{"compound": "surface reaction SiH3OH_ads → SiH3_ads + OH_ads over Mo(111)", "method": "optB88-vdW//rev-vdW-DF2", "remark": "the same calculation in rev-vdW-DF2 missed its lab check; it probably has a faster way to split; only an estimate, as no saddle converged", "intrinsic activation energy of the surface step, from the adsorbed reactant [eV]": 0.14, "transition-state energy referenced to the vapor-phase reactant [eV]": -1.61}
{"compound": "CCHCHCHC(C)CHC* → CCHC(C)CHCHCC* + H* on Ru(0001) already carrying 3.9 × 10¹⁴ CO/cm²", "system": "1.02 nm² cell", "method": "RPBE//rev-vdW-DF2", "remark": "the barrier may be too high, as the path starts above the reactants' lowest state", "intrinsic activation energy of the surface step, from the adsorbed reactant [eV]": 1.66, "transition-state energy relative to the separately adsorbed products [eV]": 1.08, "transition-state destabilization relative to the clean surface, both energies referenced to the gas (positive = less stable) [eV]": 0.82}
{"compound": "decomposition of adsorbed Ir(cyclo[CCHCHCHCH])(1,5-cyclooctadiene) to adsorbed Ir(1,5-cyclooctadiene) and adsorbed cyclo[CCHCHCHCH] on the (111) surface of iridium", "system": "cod: 1,5-cyclooctadiene", "method": "RPBE//rev-vdW-DF2", "remark": "the saddle has no imaginary mode on a rigid slab", "intrinsic activation energy of the surface step, from the adsorbed reactant [eV]": 0.46}
{"compound": "dissociation of adsorbed CH3NC into adsorbed CH2NC and H on Rh(111)", "method": "optB88-vdW//rev-vdW-DF2", "remark": "the same calculation in rev-vdW-DF2 missed its lab check", "intrinsic activation energy of the surface step, from the adsorbed reactant [eV]": 1.01}